Formula  Symmetry  Method  Remark  Result
NiAs-type titanium monosulphide  -  r2SCAN  without LO-TO splitting  top zone-centre optical mode 346 cm-1
CoPtGa8  Cmmm  PET-OMat-S (machine-learned potential)  -  frequency of the lowest Γ-point optical mode (negative values denote imaginary frequencies) 52.36 cm-1